formula; space group; system; method; remark; result; experiment
monoclinic TaNbO5; #6; neutral oxygen monovacancy (VO) (next to 1 Nb and 1 Ta), (001) biaxial strain ε = +2.4% (indexed on the ordered crystal's axes), 28 atoms per cell, elemental reference states; DFT (r2SCAN); -; formation energy 6.09 eV; -
rock-salt BaO; Fm-3m; (110) surface, 7.8 Å film; DFT-PBE; -; ionisation energy 2.73 eV; BaO (Fm-3m): ionisation energy = 5 eV (photoemission threshold)
Pb4TeSe3; Pm-3m; -; GFN1-xTB (tight binding); -; cell volume per atom 27.2 Å³ per atom; -
rhombohedral CdZnO2(11-20) surface; #160; 3.4 Å slab; DFT (r2SCAN); -; surface energy σ 0.69 J m⁻²; -
Sc2In3AlN6; C2/m; (010) surface, 14.4 Å film; DFT (r2SCAN); -; "mean nearest-neighbour (NN) spacing 2.151 Å; film thickness (nucleus to nucleus) 12.78 Å; shortest interatomic distance 1.987 Å"; -
orthorhombic TiVO4; #31; -; AM05; -; magnetic moment 0.17 μB/atom; -
orthorhombic MgAl3; #65; aluminum-site lead (PbAl) (next to 8 Al and 4 Mg), 1 out of 24; DFT-PBEsol; -; electronic density of states near the Fermi level (within about 0.4 eV) 0.361 states/eV per atom; -
rhombohedral PbHfNP; #160; freestanding sheet, 1L; DFT-PBEsol; doubtful: it includes the strain energy of another functional's geometry; formation energy -0.59 eV/atom; -
Zr3PtSe8; -; freestanding sheet; PET-MAD-S 1.6 (machine-learned potential); doubtful: the cell and its end members may not have kept one structure; mixing enthalpy ΔH_mix with respect to PtSe2 and ZrSe2 in the same 2D structure 101.7 meV/atom; -
CaSi2; -; (11-20)-oriented slab, roughly 8 Å in thickness, outermost Ca sites occupied by Cd; DFT (r2SCAN); -; calculated energy band gap 0.00 eV; -
monoclinic SnGeSiN4; #6; neutral tin monovacancy (VSn) (site 1 of 2), 28 atoms per supercell; DFT (r2SCAN); -; "net μ_spin per cell 4 μ_B; largest on-site spin moment 0.699 μ_B"; -
monoclinic InGaAlAs3; #6; -; DFT-PBEsol; -; formation energy -0.30 eV/atom; -
tetragonal WGeSi(1 1 0) surface; #107; 4.6 Å slab; DFT-PBE; -; "mean nearest-neighbour (NN) spacing 2.542 Å; film thickness (nucleus to nucleus) 3.032 Å; shortest interatomic distance 2.492 Å"; -
CaC2-type BaO2(1 1 0) surface; -; 16.0 Å slab; DFT-PBEsol; -; calculated energy band gap 2.10 eV; -
LaIn2N3; P-3m1; neutral In-on-La antisite, 24-atom cell, from the pure elements; PET-OMat-S (machine-learned potential); -; formation energy 3.20 eV; -
trigonal TaNbC; #156; -; DFT-PBEsol; -; "lattice parameter along the a axis 3.101 Å; length of lattice vector c 4.934 Å; ρ 11.55 g/cm^3; mean nearest-neighbour (NN) spacing 2.177 Å; shortest interatomic distance 2.174 Å"; -
rhombohedral Zn5Se4Te; #160; -; PET-OMat-S (machine-learned potential); -; lowest optical phonon frequency at Γ (imaginary shown as negative) 32.85 1/cm; -
anatase TiO2(1 0 0) surface; -; 5.7 Å slab; DFT-PBEsol; -; electron affinity (EA) 4.81 eV; TiO2 (anatase, I41/amd): electron affinity = 3.9 eV
monoclinic Bi4S3Se3; #12; freestanding sheet, 2-layer-thick film; PBE+D3; -; electron affinity (EA) 5.20 eV; -
monoclinic SnGeBi4S8; #12; freestanding sheet, 1L; hybrid DFT (HSE06); -; ionisation energy 6.40 eV; -
zincblende CdTe; -; tellurium-site antimony (SbTe), 1 out of 16; DFT-PBE; -; "lattice parameter along the a axis 6.589 Å; mean dopant–neighbour distance over the 4 closest atoms 2.778 Å; volume change per atom -0.238 %"; -
monoclinic GdInO3; #12; -; SevenNet-0 (machine-learned potential); -; formation energy -2.47 eV/atom; -
monoclinic Zr5CN4(1 0 0) surface; #12; 18.7 Å slab; DFT (r2SCAN); -; electronic density of states near the Fermi level (within about 0.2 eV) 0.298 states/eV per atom; -
CdZnSeTe; R3m; neutral Cd vacancy, 28-atom cell; DFT (r2SCAN); doubtful: the moment doesn't fit the electron count, so bands are partly filled on this k-mesh; "net μ_spin per cell 0.593 μ_B; largest on-site spin moment 0.103 μ_B"; -